{"compound": "tetragonal barium titanium oxide", "space_group": "P4mm", "system": "+1% (001) biaxial strain, out-of-plane dimension fixed", "method": "PBEsol", "strain-induced change in total energy [meV per atom]": 2.928, "average of the two in-plane principal stresses (tension taken as positive) [GPa]": 3.894}
{"compound": "InGa3As2Sb2", "space_group": "Pm", "system": "-2% biaxial strain in the (001) plane", "method": "PBEsol", "strain-induced change in total energy [meV per atom]": 8.226, "average of the two in-plane principal stresses (tension taken as positive) [GPa]": -2.428}
{"compound": "NaLiS2", "space_group": "P63/mmc", "system": "uniaxial strain ∥ [1-100]: +0.8%", "method": "PET-OMAD-S (machine-learned potential)", "strain-induced change in total energy [meV per atom]": 0.159, "σ_uniaxial (tensile > 0) [GPa]": 0.337}
{"compound": "muriate of potash", "system": "-1.2% (001) biaxial strain", "method": "PBE", "strain-induced change in total energy [meV per atom]": 1.490, "average of the two in-plane principal stresses (tension taken as positive) [GPa]": -0.535}
{"compound": "Sn3Si7", "space_group": "I-4m2", "system": "uniaxial strain ∥ [001]: +1.5%", "method": "GFN1-xTB (tight binding)", "strain-induced change in total energy [meV per atom]": 1.265, "σ_uniaxial (tensile > 0) [GPa]": 0.920}
{"compound": "Si3Ge2Sn", "space_group": "Imm2", "system": "+0.5% biaxial strain in the (001) plane", "method": "GFN1-xTB (tight binding)", "strain-induced change in total energy [meV per atom]": 0.392, "average of the two in-plane principal stresses (tension taken as positive) [GPa]": 0.516}
{"compound": "Cd3SSeTe", "space_group": "P3m1", "system": "-3% (11-20) biaxial strain, out-of-plane dimension fixed", "method": "PBEsol", "remark": "doubtful", "strain-induced change in total energy [meV per atom]": 20.67}
{"compound": "Na2Bi2S3Se", "space_group": "Imm2", "system": "uniaxial strain ∥ [001]: -0.8%", "method": "LDA", "strain-induced change in total energy [meV per atom]": 0.441, "σ_uniaxial (tensile > 0) [GPa]": -0.706}
{"compound": "CuPt-ordered GaAlAs2", "system": "uniaxial strain ∥ [1-100]: +3%", "method": "GFN1-xTB (tight binding)", "strain-induced change in total energy [meV per atom]": 4.877, "σ_uniaxial (tensile > 0) [GPa]": 2.296}
{"compound": "Al2NP", "space_group": "R3m", "system": "uniaxial strain ∥ [1-100]: -0.5%", "method": "PBEsol", "strain-induced change in total energy [meV per atom]": 0.133, "σ_uniaxial (tensile > 0) [GPa]": -0.641}
{"compound": "Rb2Pd3Se4", "space_group": "Fddd", "system": "uniaxial strain ∥ [010]: -0.5%", "method": "PBEsol", "strain-induced change in total energy [meV per atom]": 0.094, "σ_uniaxial (tensile > 0) [GPa]": -0.142}
{"compound": "MnCoNi6", "space_group": "C2/m", "system": "+1% biaxial strain in the (001) plane", "method": "MACE-MPA-0 (machine-learned potential)", "strain-induced change in total energy [meV per atom]": 2.103, "average of the two in-plane principal stresses (tension taken as positive) [GPa]": 2.952}
{"compound": "Na2CO3", "space_group": "C2/m", "system": "+1.2% biaxial strain in the (100) plane", "method": "PBE", "strain-induced change in total energy [meV per atom]": 0.745, "average of the two in-plane principal stresses (tension taken as positive) [GPa]": 1.071}
{"compound": "klockmannite cupric selenide", "system": "+2% uniaxial deformation along [0001], cell otherwise fixed", "method": "PET-OMAD-S (machine-learned potential)", "strain-induced change in total energy [meV per atom]": 3.126, "σ_uniaxial (tensile > 0) [GPa]": 2.532}
{"compound": "In3GaSe3S", "system": "sheet, +2.4% biaxial strain in its plane", "method": "MACE-MPA-0 (machine-learned potential)", "strain-induced change in total energy [meV per atom]": 8.887, "average in-plane stress (tensile positive) [N/m]": 1.614}
{"compound": "Mg3ZnO4", "space_group": "R3m", "system": "-1% (0001) biaxial strain", "method": "PBE", "strain-induced change in total energy [meV per atom]": 2.479, "average of the two in-plane principal stresses (tension taken as positive) [GPa]": -3.768}
{"compound": "alpha-quartz silicon(IV) oxide", "system": "+1% (0001) biaxial strain", "method": "Tersoff (force field)", "strain-induced change in total energy [meV per atom]": 0.885, "average of the two in-plane principal stresses (tension taken as positive) [GPa]": 1.043}
{"compound": "baddeleyite-type NbNO", "system": "uniaxial strain ∥ [001]: -3%", "method": "PBE", "strain-induced change in total energy [meV per atom]": 11.58, "σ_uniaxial (tensile > 0) [GPa]": -10.97}
{"compound": "In2GaTe2Se", "space_group": "Immm", "system": "+3% uniaxial strain along [010]", "method": "PET-MAD-S 1.6 (machine-learned potential)", "strain-induced change in total energy [meV per atom]": 4.861, "σ_uniaxial (tensile > 0) [GPa]": 1.850}
{"compound": "rutile titanium(IV) oxide", "space_group": "P42/mnm", "system": "+1.5% (001) biaxial strain", "method": "PET-OMat-S (machine-learned potential)", "strain-induced change in total energy [meV per atom]": 5.028, "average of the two in-plane principal stresses (tension taken as positive) [GPa]": 4.862}
{"compound": "FeSi-type cobalt monosilicide", "system": "+3.6% (001) biaxial strain", "method": "GFN1-xTB (tight binding)", "strain-induced change in total energy [meV per atom]": 27.66, "average of the two in-plane principal stresses (tension taken as positive) [GPa]": 9.845}
{"compound": "PbSn4Te5", "space_group": "I4/mmm", "system": "+3% (100) biaxial strain", "method": "rSCAN", "strain-induced change in total energy [meV per atom]": 15.05, "average of the two in-plane principal stresses (tension taken as positive) [GPa]": 2.310}
{"compound": "GaAlNP", "space_group": "Pmm2", "system": "+2% biaxial strain in the (001) plane", "method": "PBEsol", "strain-induced change in total energy [meV per atom]": 6.084, "average of the two in-plane principal stresses (tension taken as positive) [GPa]": 3.251}
{"compound": "Ti3VO8", "space_group": "Cm", "system": "+1% (001) biaxial strain", "method": "MACE-MPA-0 (machine-learned potential)", "strain-induced change in total energy [meV per atom]": 1.441, "average of the two in-plane principal stresses (tension taken as positive) [GPa]": 1.962}